r2SCAN meta-GGA run on MgCdZn₄O₆ (C2/m), (1 0 0) surface, 13.0 Å thick layer finished: mean distance to the nearest neighbour = 2.125 Å, distance between the film's outermost nuclei = 11.10 Å, shortest distance between two atoms = 2.051 Å
MACE-MPA-0+D3(BJ) (machine-learned potential) run on Sn₃PtS₈ (R-3m) finished: formation energy = -0.53 eV per atom
HSE06 hybrid DFT run on zinc-blende ZnS (F-43m), W substituting for Zn, 1 in 16 (remark: doubtful: it includes the strain energy of another functional's geometry) finished: substitution energy = 4.78 eV
GGA-PBEsol run on Au5In2Sb2 (P-3m1) finished: lowest optical phonon at the zone centre (negative if imaginary) = 38.12 cm⁻¹
GGA-PBEsol run on HfZr2Pd (P4/mmm) finished: density of states within about 0.4 eV of the Fermi level = 0.888 states/eV per atom
GGA-PBEsol run on Y₂Pt₆Al, (001)-oriented film, approximately 12 Å thick, indexed in the ordered unit cell, with Au on the outermost Pt sites finished: mean distance to the nearest neighbour = 2.584 Å, height between the outermost atoms = 10.02 Å, distance from a replaced site to the nearest atom of the rest of the film = 2.551 Å
rSCAN run on B2PSb (R3m), (11-20) surface, 8.6 Å film (remark: doubtful: it includes the strain energy of another functional's geometry) finished: surface energy = 1.19 J/m²
TM run on ZrSn₄S₄Se₆ (P3m1), substitutional Sb impurity at the Se site (Sb_Se) (site 4 of 6), sublattice concentration 1/18 (remark: doubtful: the moment doesn't fit the electron count, so bands are partly filled on this k-mesh) finished: net spin moment of the cell = 0.760 μB, largest spin moment on one atom = 0.117 μB
vdW-DF-C09 run on Sn₅Ge₇ (P2) finished: density of states within about 0.4 eV of the Fermi level = 0.079 states/eV per atom
HSE06 hybrid DFT run on Hf2IrSi2 (P4/mbm), (100) surface, 12.4 Å film (remark: doubtful: it includes the strain energy of another functional's geometry) finished: surface energy = 2.21 J/m²
r2SCAN+D3(BJ)+SOC run on Mg₂Y₂Cu (Ibam), (1 1 0) surface, 11.5 Å thick layer (remark: doubtful: it includes the strain energy of another functional's geometry) finished: surface energy = 1.13 J/m²
r2SCAN+D3(BJ)-ATM run on Y₅In₃ (C2/c) (remark: doubtful: the average over energy may be far from the value at the Fermi level itself, and can even change the other way) finished: density of states within about 0.4 eV of the Fermi level = 0.785 states/eV per atom
HISS run on MoRu2Co (P-6m2) (remark: doubtful: the run may have ended in a false, metastable or unconverged electronic or spin state) finished: largest spin moment on one atom = 2.490 μB
WC run on Au₄Al (I4/m), neutral Al vacancy (V_Al), 25-atom supercell, Au-rich conditions (remark: doubtful: it includes the strain energy of another functional's geometry) finished: formation energy = 0.55 eV
HSE03 run on Ta₂MoSi₂ (P4/mbm), (1 0 0) surface, 6.5 Å thick layer finished: electron affinity = 4.42 eV
GGA-PBEsol run on MgY₂CoO₆ (R-3), (11-20) surface, 8.1 Å thick layer finished: density of states within about 0.2 eV of the Fermi level = 0.464 states/eV per atom, spin polarisation near the Fermi level = -97.56 %, largest spin moment on one atom = 1.905 μB
DFT-LDA run on Ba5Ca (Amm2), (010) surface, 8.5 Å film (remark: doubtful: the cells may differ in a second way, such as a distortion that only some of them made, so their differences needn't come from the stated change) finished: surface energy = 0.67 J/m²
r2SCAN+SOC run on Hf2Ge (I4/mcm), Lu substituting for Hf, 1 in 16 (remark: doubtful: it includes the strain energy of another functional's geometry) finished: substitution energy = 0.45 eV
DFT-LDA run on Nb₄W₃Mo₄, (110)-oriented film, approximately 9 Å thick, indexed in the ordered unit cell, with Co on the outermost W sites (remark: doubtful) finished: work function = 4.00 eV
PET-MAD-S 1.6 (machine-learned potential) run on BaCa₂Ti₃F₁₈ (Immm) (remark: doubtful: the cell and its end members may not have kept one structure) finished: energy of mixing from BaTiF6 and CaTiF6 in the Fm-3m structure = 19.66 meV/atom
rVV10 run on SiSSe (P-1), substitutional Cl impurity at the S site (Cl_S), sublattice concentration 1/12 finished: net spin moment of the cell = 1 μB, largest spin moment on one atom = 0.248 μB
GGA-PBEsol run on CaInGe (P6₃/mmc), neutral In vacancy (V_In), 36-atom cell, μi = μi(pure element) finished: formation energy = 0.54 eV
MACE-MPA-0 (machine-learned potential) run on Sc₄SiTe₃ (I4/mmm), (1 0 0) surface, 14.2 Å thick layer finished: surface energy = 0.39 J/m²
DFT-LDA run on SrSO₃ (strontium sulphite) (P2₁/m), (0 1 0) surface, 7.9 Å thick layer finished: ionization energy = 5.90 eV